Computed values

GaO3Sc [P3m1]
functional: GGA-PBEsol
wavenumber of the lowest-lying optical phonon at the Brillouin zone centre (negative if imaginary): 75.00 1/cm
orientationally averaged electronic relative permittivity ε_r,∞: 4.644
direction-averaged n(0): 2.155
birefringence n_∥ − n_⊥ relative to the optic axis: -0.268

ordered Cd0.8Hg0.2Se [P6_3mc]
functional: Stillinger-Weber (force field)
wavenumber of the lowest-lying optical phonon at the Brillouin zone centre (negative if imaginary): 18.75 1/cm

Ag4In6Rb [P-6m2]
functional: SevenNet-l3i5 (machine-learned potential)
wavenumber of the lowest-lying optical phonon at the Brillouin zone centre (negative if imaginary): 27.29 1/cm

ScTaO4 [Cmmm], on the lattice of YTaO4
functional: MACE-MPA-0 (machine-learned potential)
wavenumber of the lowest-lying optical phonon at the Brillouin zone centre (negative if imaginary): -141.2 1/cm